Calculated properties

Ba4LaO5 in I4, no. 79 by r²SCAN+rVV10, for the best-conducting or the mean polarisation → energy of the lowest-lying plasmon mode for the most conducting or the mean polarization 1.57 eV